DFT (r2SCAN) run on triiron aluminide (Fe3Al) (P4/mmm, No. 123) finished: width of the hyperbolic region = 0.00 eV, mean imaginary dielectric constant ε₂ due to interband transitions at wavelengths of 800 to 2500 nm = 39